Simulation summary

Formula	Case	Theory	Remark	Result
fluorine-terminated (0001) surface of α-quartz SiO2 (9.7 F atoms per nm²)	etch step (*O)SiF3 + H(g) → *O• + SiHF3(g) (H• breaking the last Si-O back bond, from the Si side; once the site has reacted with 1 HF), 1.44 nm² cell	HSE06-D3(BJ)//r2SCAN+rVV10	not checked against measurements	adsorption energy before reaction (negative if bound) -0.01 eV; reaction energy (from the separated reactants to the separated products) 2.10 eV; reaction energy (from the separated reactants to the adsorbed products, before desorption) 1.70 eV; desorption energy of the gaseous product 0.40 eV
bare Ru(0001)	band of the torsion of CH3 bonded to three Ru (one mode per cell) at the reacting site after the step GaMe3 → GaMe2* + Me*, 1.0 nm² cell	rev-vdW-DF2	such values missed their lab check in r2SCAN+rVV10; the product may have lower forms	harmonic wavenumber 460 cm-1
a bilayer of ZrSSe (S-Zr-Se from the bottom) on SnS2 in AbC AcB stacking	sites lettered from the bottom, anions in capitals, strained to a common lattice	rev-vdW-DF2 with spin-orbit coupling	not checked against measurements	calculated band gap 0.30 eV
corundum (aluminum(III) oxide)	fluorine atom occupying an oxygen lattice site paired with a magnesium atom occupying an aluminum lattice site (FO–MgAl), charge +1, spin 1/2, about C1 symmetry, nucleus: Al with 6 O at 1.83 to 1.98 Å, 1.88 Å from the atom with the most spin	HSE06	HSE06, which gave the structure, may spread the hole too far; the isotropic part lacks core polarization	isotropic ²⁷Al hyperfine coupling a -22.0 MHz; axial ²⁷Al hyperfine coupling b (A∥ = a + 2b) 0.90 MHz